CaMgZnAs2 (P3m1)
functional: r²SCAN
computed energy band gap: 1.23 eV